Crystal; Space group; System; Theory; Remark; Result
structurally distorted (100)-oriented cubic TaN with a bare surface; -; "C atom (bonded to O and Co, and to Ta of the surface; one of 4 alike) of intact adsorbed dicobalt hexacarbonyl tert-butylacetylene, coverage 0.65 per nm²"; r²SCAN ΔSCF on r²SCAN+rVV10 geometries; "its lab check passed, but had no case like this; the thin slab distorts; the surface is metastable, as it has a lower form; a lower magnetic state wasn't used; partly dissociated, with a bond stretched by over 18%; the slab is probably too thin, so it may be 0.4 eV off"; C 1s core-level binding energy relative to EF (calibrated against one experimental peak) 285.02 eV
indium zinc oxide (amorphous, 1 In per 2 Zn); -; "O atom (bonded to 1 In and 3 Zn; 2.67 Å from the defect) at an O vacancy holding two H (charge 0; as two H on metals; the missing O was bonded to 1 In and 3 Zn; nearest metals Zn at 1.9 Å, Zn at 2.0 Å, In at 2.1 Å, Zn at 2.7 Å and Zn at 2.9 Å)"; LAK on r²SCAN geometries; "such values missed their lab check; a learned potential made the glass"; C_Q (e²qQ/h) of ¹⁷O -2.30 MHz
F on O's site in amorphous In-Ga-Zn oxide (In:Ga:Zn = 3:2:1); -; -; HSE06 hybrid DFT; "a learned potential made the glass; not checked against measurements; some of the neutral vacancies are shallow in r2SCAN, and may ionise in a larger cell"; standard deviation over sites of the Fermi level, counted upwards from the conduction band minimum, at which the ion takes two electrons and parts into a neutral O vacancy and a distant ion (charge +1) 0.15 eV
polar orthorhombic (Pca21) ZrO2 with Zn on 6.25% of the cation sites and W on 6.25% of the cation sites; -; stress-free, one quasi-random Zr28Zn2W2O64 cell; r2SCAN meta-GGA; -; "tr(ε^S)/3 (static, relative) 28.5; εaa(0) at fixed strain, a being the long axis 22.6; low-frequency dielectric constant along [010], clamped cell 30.8; ε33^S (static, polar axis c) 32.0"
normal Ge-Ge bond in the near-interface region of GeO2 on (001)-oriented Ge (model 2); -; 0.0 Å into the Ge from interface 1, total charge 0, reaction: Ge-Ge + HF → Ge-F + H-Ge; RPBE + transition-state theory with a kT/h prefactor; "one path at one site in one model; may include a change elsewhere in the stack; the products have a lower arrangement; not checked against measurements"; "zero-point-corrected log10 of the reverse reaction rate in s⁻¹ at 125 °C 0.9; zero-point-corrected log10 of the reverse reaction rate in s⁻¹ at 400 °C 6.0"
indium gallium oxide (amorphous, 1 In per 2 Ga); -; "O atom (bonded to 1 In and 2 Ga; 3.02 Å from the defect) at interstitial H (charge +1; as a hydroxyl; nearest metals Ga at 2.3 Å, Ga at 2.5 Å, Ga at 2.6 Å, In at 2.8 Å and In at 2.9 Å)"; HSE06 on r²SCAN geometries; "such values missed their lab check; a learned potential made the glass"; C_Q (e²qQ/h) of ¹⁷O 3.94 MHz
near-interface O interstitial at SiO2 on GaN(1-100); -; 5.4 Å into the GaN from interface 1, bonded to 4 Ga at charge +2, bonded to 1 Ga + 1 N at charge 0; HSE06 hybrid DFT; "one site in one model; the defect moves or rebonds away from this site"; "net magnetic moment (spin only) in charge state +2 2 μ_B; O–Ga bond length, the shortest bond of the O atom, in charge state +2 1.956 Å; IAO charge of the O atom, charge state +2 -0.70 e; maximum Hirshfeld spin moment on a single atom (N), charge state +2 0.76 μ_B"
indium zinc oxide (amorphous, 1 In per 3 Zn); -; "Zn atom (bonded to 4 O; 2.99 Å from the defect) at an O vacancy holding one H (charge -1; as H on metal; the missing O was bonded to 1 In and 3 Zn; nearest metals In at 1.5 Å, Zn at 1.8 Å, Zn at 1.9 Å, Zn at 2.2 Å and In at 3.3 Å)"; r2SCAN meta-GGA; "such values missed their lab check; a learned potential made the glass; it may ionize in a larger cell; metals trap two of the electrons, and in HSE06 such forms are almost never as stable as charge +1"; "zinc-67 quadrupolar coupling C_Q -26.7 MHz; EFG tensor asymmetry 0.80"
Cd–Se bond oxidation in Cd(OH)(H2O)2-SeH (CdSe cluster model) by aqueous H2O2; -; 3 further explicit waters, etchant at 1 mol/L, multistep oxidation; ωB97M-V/SMD//B3LYP-D4; "this method missed its lab check; probably too high, as this functional overestimates saddles with a long O-O bond; the metal has fewer neighbors than in many solids, so may react far more easily than its film; the metal may hold too few waters; ωB97M-V's barriers on metals are below measured ones"; "ΔG‡ at 25 °C (maximum rise in G from the reactants or any prior minimum) 115.5 kJ/mol; common logarithm of the transition-state theory (TST) rate per bond per second in 1 molar etchant at 25 °C -7.4"
monoclinic HfO2; -; Mg–Ta defect pair (Mg(Hf)–Ta(Hf)), charge 0, spin 1/2, about C1 symmetry, nucleus: O with 3 Hf at 2.04 to 2.18 Å, 2.73 Å from the atom with the most spin; HSE06 hybrid DFT; this charge is never the stable one; "isotropic ¹⁷O HFCC -9.62 MHz; axial component of the ¹⁷O hyperfine tensor, (A∥ − A_iso)/2 -7.64 MHz; e²qQ/h for ¹⁷O 1.30 MHz; asymmetry parameter of the electric-field-gradient (EFG) tensor 0.86; ∫(ρ↑ − ρ↓) dV over the atom's Voronoi cell 0.042 electrons; l = 0 projected spin population in the atom's PAW sphere 0.002 electrons"
the reaction Ru(C6H6)(chd)* → Ru(cyclo[CH2CHCHCHCHCH])(C6H6)* + H* on Al/Ru-terminated RuAl(110); -; chd: 1,3-cyclohexadiene; rev-vdW-DF2; "this method puts whole depositions too far uphill; an adsorbate's ring lies on the surface, and has nearly left its metal"; reaction energy with each species adsorbed separately -1.98 eV
clean Mo(110); -; "band of the Si-Cl stretch of Cl bonded to Si (mixed with the symmetric Mo-Si stretch of Si bonded to Cl and three Mo; one mode per cell) at the reacting site before the step SiH2Cl* → SiH2* + Cl* (earlier: SiH2Cl2 dissociates at its bond to Cl), 1.1 nm² cell"; DFT (PBEsol); not checked against measurements; per-cell infrared absorption intensity for light polarized normal to the surface 70 km/mol
H-terminated Ge(001)-(2×1) except at the reaction site; -; reaction SiF4(g) → SiF3* + F* (dissociative adsorption) at the two atoms of one dimer (bare Ge and bare Ge), 2.56 nm² cell; r²SCAN+rVV10; -; "R(Si-Ge) in the transition-state geometry, new bond 2.58 Å; R(F-Ge) in the transition-state geometry, new bond 2.12 Å; d(Si–F) at the TS (bond cleaved) 1.76 Å; lower bound on the imaginary frequency of the transition state 98 cm-1"
rearranged bare C54-TiSi2(001) carrying 11.5 adsorbed I per nm²; -; 1.57 nm² cell; rev-vdW-DF2//r²SCAN+rVV10; a rebuilt layer, which a real surface needn't reach; "WF 5.29 eV; work function change upon surface modification 0.70 eV"
gaseous Ga(CF3)3; -; name: tris(trifluoromethyl)gallium; binary-encounter-Bethe (BEB) theory on G0W0 levels//ωB97X-D3(BJ); not checked against measurements; electron energy at the ionization cross section maximum 118 eV
orthorhombic Ni2Si; Pnma; Cr replacing Si (Cr(Si)), rich limits set by the pure elements or spontaneous vacancies, ignoring other compounds; optB86b-vdW on r²SCAN geometries; not checked against measurements; "Cr impurity formation energy in the Ni-rich limit, referenced to bulk Cr 0.52 eV; Cr impurity formation energy in the Si-rich limit, referenced to bulk Cr 2.13 eV"
monoclinic ZrO2; P2_1/c; Hg replacing Zr (Hg(Zr)), charge -1, spin 1/2, about C1 symmetry, nucleus: Zr with 7 O at 2.06 to 2.29 Å, 2.11 Å from the atom with the most spin; PBEsol on HSE06 geometries; "this charge is never the stable one; the isotropic part lacks core polarization"; ⁹¹Zr dipolar hyperfine term T (A∥ = a_iso + 2T) -1.28 MHz
amorphous In-Ga-Zn-O (In:Ga:Zn = 5:1:3); -; "O atom (bonded to 2 In and 2 Zn; 3.23 Å from the defect) at an O vacancy (charge 0; the missing O was bonded to 1 In, 1 Ga and 1 Zn; nearest metals Ga at 1.4 Å, Zn at 1.6 Å, In at 2.1 Å, Zn at 3.3 Å and Zn at 3.4 Å)"; LAK on r²SCAN geometries; "such values missed their lab check; a learned potential made the glass"; C_Q (e²qQ/h) of ¹⁷O -1.50 MHz
amorphous In-Ga oxide (In:Ga = 1:5); -; "O atom (bonded to 3 Ga; 3.46 Å from the defect) at interstitial H (charge +1; as a hydroxyl; nearest metals Ga at 2.4 Å, Ga at 2.5 Å, Ga at 2.6 Å, Ga at 3.0 Å and Ga at 3.4 Å)"; r2SCAN meta-GGA; "not checked against measurements; a learned potential made the glass; without the cell's charged background, about 0.2 eV higher per unit of positive charge; with the core hole its sign may differ"; "O 1s binding energy shift in the initial-state approximation, relative to the O mean in the pristine film 0.21 eV; change in the atom's initial-state O 1s binding energy on introducing the defect 0.03 eV"
rhombohedral Ga2O3; R-3c; corundum-type structure, in shear on (0001) along [-1100], other stresses relaxed; r2SCAN meta-GGA; -; lowest phonon frequency at 14% shear strain (small-supercell wavevectors, translational modes excluded, negative if imaginary) 2.40 THz
Ni₁ on 3% biaxially strained (tensile) monolayer WSe2; -; -; r²SCAN+rVV10; -; "closest Se separation at the diffusion saddle point (lowest-barrier hop) 2.14 Å; transition-state height above the clean surface's topmost atom, for the lowest-barrier hop 0.96 Å; Bader partial charge at the lowest-barrier hop's transition state 0.24 e; unsigned Hirshfeld spin moment of the adatom in the transition state for the easiest hop 0.00 μ_B"
Al(CH3CH(CH2)CH3)3 adsorbed on Al/Ni-terminated NiAl(110) precovered with 2.4 Me-amd per nm²; -; 1.64 nm² cell, Me-amd: N,N'-dimethylacetamidinate; rev-vdW-DF2; "this method missed its lab check on clean surfaces; it may split as it lands; an adsorbed state may be short-lived; it binds differently on the clean surface"; coverage-induced change in adsorption energy from the clean surface (positive if weaker) 0.49 eV
an O vacancy in amorphous In-Ga-Mg oxide (In:Ga:Mg = 1:1:1); -; mean over sites; HISS; "a learned potential made the glass; not checked against measurements; at some sites another trap is over 1 eV lower"; "(2+/0) CTL below the CBM 0.64 eV; energy separation EC − ET for the +2/0 transition, each charge state having made any downhill hop 0.51 eV; Ec − Et(+2/0), both charges kept at one site 0.77 eV"
diamond cubic Si; -; As–Te defect pair (As(Si)–Te(Si)), net spin 1 μB at charge +2 and 0 μB at charge +1; r2SCAN meta-GGA; "it has rearranged away from the named sites; the pair isn't bound at some charges; one charge would lose its carrier to a band; such values missed their lab check"; Franck–Condon relaxation energy in charge state +1 after a vertical transition from charge state +2 0.24 eV